First-principles data

InGaY2N4 (P-42m), (100) in-plane biaxial strain of +0.75% by PBE => cell parameter along the c axis 4.999 angstrom, mass density 5.388 g/cm³, avg. NN distance r_NN 2.115 angstrom, distance from yttrium to the closest atom in its first coordination shell 2.248 angstrom, maximum distance from Y to its first-shell neighbors 2.249 angstrom, ε_⊥ (normal to the (100) plane) -1.068 %
NiCu5 (P4/mmm), uniaxial strain ε = +0.5% along [100] by PBEsol => cell parameter along the c axis 10.58 angstrom, mass density 9.324 g/cm³, avg. NN distance r_NN 2.492 angstrom, distance from nickel to the closest atom in its first coordination shell 2.472 angstrom, maximum distance from Ni to its first-shell neighbors 2.523 angstrom, mean transverse normal strain -0.176 %
Au2BiScO4 (P-3m1) by r²SCAN (remark: doubtful) => cell parameter along the c axis 12.46 angstrom
EuSnN2 (P3m1), (10-10) in-plane biaxial strain of -1% by PBE => cell parameter along the c axis 5.970 angstrom, mass density 6.803 g/cm³, avg. NN distance r_NN 2.166 angstrom, distance from europium to the closest atom in its first coordination shell 2.319 angstrom, maximum distance from Eu to its first-shell neighbors 2.503 angstrom, ε_⊥ (normal to the (10-10) plane) 1.204 %